1. orthorhombic Hf$_{2}$ZrTiWN$_{5}$ (Imm2, orthorhombic): r2SCAN (remark: doubtful: the cell and its end members may not have kept one structure) Hf$_{2}$ZrTi$_{2}$N$_{5}$–Hf$_{2}$ZrW$_{2}$N$_{5}$ mixing energy (Imm2 endmembers as reference) 15.53 meV per atom